* ordered Mg$_{0.2}$Zn$_{0.8}$Se (P3m1, #156): r²SCAN K$_0$ 61 GPa
* ordered CdGe$_{0.5}$Si$_{0.5}$P$_2$ (I$\bar{4}$, #82): G0W0 with spin-orbit coupling calculated bandgap 2.15 eV
* ordered Mg$_{0.5}$Cd$_{0.5}$Ag (Fm$\bar{3}$m, #225): r²SCAN ΔH$_f$ -0.15 eV atom⁻¹
* Hf$_2$Ag intermetallic (I4/mmm, #139), (001) slab, sites: 1: RPA, on RPBE's structures F adsorption energy (RPA) -1.77 eV
* Li$_2$WO$_3$(TeO$_3$) (P2$_1$/c, #14): HSE calculated bandgap 4.87 eV
* C15 CaPd2 (Fd-3m): r²SCAN crystal density 7.45 g/cm3, energy relative to the most stable decomposition products -79 meV/atom, atomisation energy per atom 4.14 eV atom⁻¹, density of states at the Fermi energy 0.55 per eV per atom
* CdFeO$_3$ (cadmium iron oxide) (Pnma, #62): r²SCAN atomic volume 10.4 A^3/atom
* ZnAlPS (R3m, #160): r2SCAN+rVV10 K$_0$ 85 GPa
* MgB7 (Imma), Cu on Mg's site: the study of a defect (r2SCAN, along one configuration coordinate) full width at half maximum of the defect emission at 300 K 0.36 eV, defect electron-phonon coupling strength (Huang-Rhys S) 4.3
* Bi$_7$In$_9$O$_{24}$ (bismuth indium oxide) (P1, #1), no spin: r2SCANh crystal density 8.74 g/cm3
* La3Rh2 (R-3): r²SCAN K$_0$ 59 GPa
* weberite-type La$_3$TaO$_7$ (Cmcm, #63), point defect In$_\text{Ta}$: r2SCAN, against HSE06's band edges acceptor ionization energy ΔE$_A$ from the valence band edge 1.11 eV, min(E$_T$ − E$_V$, E$_C$ − E$_T$) for the deepest defect level 1.11 eV